We ran TASK on monoclinic ScCuS$_2$O$_8$ (C2/m, #12) and found that its onset of strong absorption (10 per μm) is 6.153 eV, its reflectance at 589 nm is 5.773 %, its refractive index at 589 nm is 1.633, its extinction coefficient at 589 nm is 0.000, its refractive index at 193 nm is 2.053 and its extinction coefficient at 193 nm is 0.521.

When tetragonal GdMnRuPb$_2$ (I$\bar{4}$m2, #119) is calculated with r²SCAN (remark: doubtful: it includes the strain energy of another functional's geometry), the energy of formation is -0.03 eV per atom.

We ran r²SCAN on hexagonal Na$_3$Tl$_3$Ga$_2$N$_6$ (P$\bar{6}$, #174) and found that its density of states within about 0.4 eV of the Fermi level is 0.514 states/eV per atom.

We ran r²SCAN+D3(BJ) on monoclinic C$_6$H$_6$S$_4$ (P2$_1$, #4) and found that its volume is 12.7 Å³ per atom.